Simulation summary

## monoclinic ZrO2 (P21/c), Ag on Zr's site, charge -2, spin 1/2, about C1 symmetry, nucleus: Zr with 7 O at 1.99 to 2.28 Å, 3.71 Å from the atom with the most spin
PBEsol on HSE06 geometries results
remark: hardly checked against measurements for such a metal; the isotropic part is numerically unsure by about 3 MHz; the isotropic part lacks core polarization
isotropic ⁹¹Zr hyperfine coupling a: -11.3 MHz